{"compound": "chalcopyrite AgGaSe2", "space_group": "I-42d", "method": "an optimally tuned hybrid (PBE-based, with a spin-orbit correction)", "calculated excess of the least direct gap over the band gap, by the optimally tuned hybrid [eV]": 0.00}
{"compound": "Ba2ZnMoO6", "space_group": "Fm-3m", "method": "an optimally tuned hybrid (PBE-based, with a spin-orbit correction)", "calculated excess of the least direct gap over the band gap, by the optimally tuned hybrid [eV]": 0.09}
{"compound": "Sr2Hf3O8", "space_group": "C2/m", "method": "an optimally tuned hybrid (PBE-based, with a spin-orbit correction)", "calculated excess of the least direct gap over the band gap, by the optimally tuned hybrid [eV]": 0.17}
{"compound": "LaVO4", "space_group": "P2_1/c", "method": "an optimally tuned hybrid (PBE-based, with a spin-orbit correction)", "calculated excess of the least direct gap over the band gap, by the optimally tuned hybrid [eV]": 0.10}
{"compound": "InS", "space_group": "P6_3/mmc", "method": "an optimally tuned hybrid (PBE-based, with a spin-orbit correction)", "calculated excess of the least direct gap over the band gap, by the optimally tuned hybrid [eV]": 0.00}
{"compound": "Zn2TaN3", "space_group": "Cmc2_1", "method": "an optimally tuned hybrid (PBE-based, with a spin-orbit correction)", "calculated excess of the least direct gap over the band gap, by the optimally tuned hybrid [eV]": 0.08}
{"compound": "NaLuS2", "space_group": "R-3m", "method": "an optimally tuned hybrid (PBE-based, with a spin-orbit correction)", "calculated excess of the least direct gap over the band gap, by the optimally tuned hybrid [eV]": 1.10}
{"compound": "Ag3PS4", "space_group": "Pmn21", "method": "an optimally tuned hybrid (PBE-based, with a spin-orbit correction)", "calculated excess of the least direct gap over the band gap, by the optimally tuned hybrid [eV]": 0.00}
{"compound": "Y7Cu3Te12", "space_group": "P1", "method": "an optimally tuned hybrid (PBE-based, with a spin-orbit correction)", "calculated excess of the least direct gap over the band gap, by the optimally tuned hybrid [eV]": 0.97}
{"compound": "monoclinic Dy2O3", "method": "an optimally tuned hybrid (PBE-based)", "remark": "4f levels left out", "calculated excess of the least direct gap over the band gap, by the optimally tuned hybrid [eV]": 0.20, "tuned share of exact exchange at short range [%]": 26.0, "spread of the Wannier function that it's tuned on [Å²]": 1.20}
{"compound": "CdIn2SnO6", "space_group": "R3", "method": "an optimally tuned hybrid (PBE-based, with a spin-orbit correction)", "calculated excess of the least direct gap over the band gap, by the optimally tuned hybrid [eV]": 0.06}
{"compound": "Ba3(AsO4)2", "space_group": "R-3m", "method": "an optimally tuned hybrid (PBE-based, with a spin-orbit correction)", "calculated excess of the least direct gap over the band gap, by the optimally tuned hybrid [eV]": 0.22}
{"compound": "ZnMo2Re2S8", "space_group": "Imm2", "method": "an optimally tuned hybrid (PBE-based, with a spin-orbit correction)", "calculated excess of the least direct gap over the band gap, by the optimally tuned hybrid [eV]": 0.09}
{"compound": "Cs2SnSe3", "space_group": "C2/m", "method": "an optimally tuned hybrid (PBE-based, with a spin-orbit correction)", "calculated excess of the least direct gap over the band gap, by the optimally tuned hybrid [eV]": 0.00}
{"compound": "TiGeO4", "space_group": "Cmmm", "method": "an optimally tuned hybrid (PBE-based, with a spin-orbit correction)", "calculated excess of the least direct gap over the band gap, by the optimally tuned hybrid [eV]": 0.00}
{"compound": "MoN2", "space_group": "P-6m2", "method": "an optimally tuned hybrid (PBE-based, with a spin-orbit correction)", "calculated excess of the least direct gap over the band gap, by the optimally tuned hybrid [eV]": 0.43}
{"compound": "AgCuZnGeTe4", "space_group": "I-4", "method": "an optimally tuned hybrid (PBE-based, with a spin-orbit correction)", "calculated excess of the least direct gap over the band gap, by the optimally tuned hybrid [eV]": 0.00}
{"compound": "LuInO3", "space_group": "Ibca", "method": "an optimally tuned hybrid (PBE-based, with a spin-orbit correction)", "calculated excess of the least direct gap over the band gap, by the optimally tuned hybrid [eV]": 0.00}
{"compound": "Lu6In5SbO18", "space_group": "Cm", "method": "an optimally tuned hybrid (PBE-based, with a spin-orbit correction)", "calculated excess of the least direct gap over the band gap, by the optimally tuned hybrid [eV]": 0.32}
{"compound": "schmitterite (UTeO5)", "method": "an optimally tuned hybrid (PBE-based, with a spin-orbit correction)", "calculated excess of the least direct gap over the band gap, by the optimally tuned hybrid [eV]": 0.02}
{"compound": "K2ZnGeO4", "space_group": "Pca2_1", "method": "an optimally tuned hybrid (PBE-based, with a spin-orbit correction)", "calculated excess of the least direct gap over the band gap, by the optimally tuned hybrid [eV]": 0.03}
{"compound": "scheelite-type AgReO4", "method": "an optimally tuned hybrid (PBE-based, with a spin-orbit correction)", "calculated excess of the least direct gap over the band gap, by the optimally tuned hybrid [eV]": 0.16}
{"compound": "KSrBiHfO6", "space_group": "F-43m", "method": "an optimally tuned hybrid (PBE-based, with a spin-orbit correction)", "calculated excess of the least direct gap over the band gap, by the optimally tuned hybrid [eV]": 0.05}
{"compound": "KPbIO6", "space_group": "P312", "method": "an optimally tuned hybrid (PBE-based, with a spin-orbit correction)", "calculated excess of the least direct gap over the band gap, by the optimally tuned hybrid [eV]": 0.08}